Computed values

Crystal  Space group  Case  Functional  Remark  Result
Sr5BiS2F9  No. 99  -  r2SCAN+rVV10  -  calculated band gap 1.03 eV
Tl2Sb2O(PO4)2  No. 14  (010)-oriented surface  r²SCAN  -  ionization potential 5.86 eV
InN  Pnma  -  r2SCAN, with independent particles  -  film's extinction coefficient k at 193 nm 1.17; film's refractive index n at 193 nm 1.97
Li3Pd4Al  Im-3m  -  GGA-PBEsol  -  volume 12.9 Å³ per atom
SbBO3  No. 167  -  r²SCAN  -  volume 12.3 Å³ per atom
Rb2BeSnTe4  No. 15  -  r2SCAN+rVV10  -  bulk modulus 19 GPa
Ru3OsSi4  No. 229  -  r²SCAN  -  bulk modulus 289 GPa
Pd3S  R32  (10-11) surface  r²SCAN  perhaps lowered by a distortion  surface energy 0.70 J/m²